{"compound": "tetragonal LaRhSi", "space_group": "P4/nmm", "method": "r2SCAN", "net moment [μB/atom]": 0.00}
{"compound": "monoclinic NIBr", "space_group": "C2/m", "method": "r2SCAN+rVV10", "field gradient Vzz at I [10²¹ V/m²]": 170.02, "asymmetry η of the gradient at I": 0.05, "frequency of ¹²⁷I's highest NQR line [MHz]": 848.1}
{"compound": "monoclinic thallium molybdate (Tl2MoO4)", "space_group": "C2", "method": "r2SCAN+rVV10", "highest vibration at Γ, without the longitudinal shift [cm⁻¹]": 897, "strongest Raman line between 120 and 400 cm⁻¹ [cm⁻¹]": 292, "scattering efficiency of the strongest Raman line between 120 and 400 cm⁻¹ [10⁻⁹ per cm and steradian]": 248.5, "scattering efficiency of all the Raman lines between 120 and 400 cm⁻¹, longitudinal ones aside [10⁻⁹ per cm and steradian]": 846.8, "share of the strongest Raman line between 120 and 400 cm⁻¹ in the spectrum's area [%]": 14}
{"compound": "orthorhombic Rb2PdS2", "space_group": "Immm", "method": "HSE06", "calculated band gap [eV]": 2.28}
{"compound": "orthorhombic K2TeOF4", "space_group": "Cmcm", "method": "r2SCAN+rVV10", "lowest optical vibration at Γ [cm⁻¹]": -48, "highest vibration at Γ, with the longitudinal shift [cm⁻¹]": 882}
{"compound": "Ag3Sn", "space_group": "Pm-3m", "method": "r2SCAN", "density [g/cm³]": 9.73, "energy above competing phases [meV/atom]": 43, "cohesive energy [eV/atom]": 2.92, "states at Fermi level [per eV per atom]": 0.29, "measured": "Ag3Sn (Cu3Ti type (oP8), Pmmn): density 9.93 g/cm³"}
{"compound": "cubic Ca3Co4Si4", "space_group": "I-43m", "method": "phonons alone in PBEsol, at 300 K", "mean free path of electrons at 300 K [nm]": 3.7}
{"compound": "Ag2GeS3", "space_group": "Cmc21", "method": "the Wannier-Mott model (on r2SCAN's masses and permittivity)", "radius of the exciton by the Wannier-Mott model [Å]": 28.1, "binding energy of the exciton by the Wannier-Mott model [eV]": 0.037}
{"compound": "rhombohedral Pd15P2", "space_group": "R-3", "method": "r2SCAN", "width of the hyperbolic range of photon energy [eV]": 0.00, "chroma C*": 5, "lightness L*": 82, "redness a*": 1, "yellowness b*": 5, "least plasma energy over polarisations [eV]": 3.01}
{"compound": "monoclinic sodium dithiophosphate (Na3PO2S2)", "space_group": "C2", "method": "r2SCAN+rVV10", "net moment [μB/atom]": 0.00}
{"compound": "rhombohedral copper(I) borate (Cu3BO3)", "space_group": "R32", "method": "HSE06", "calculated least direct gap [eV]": 1.20, "density [g/cm³]": 4.93}
{"compound": "monoclinic Si2OBr2", "space_group": "C2/m", "method": "HSE06", "calculated band gap [eV]": 1.65}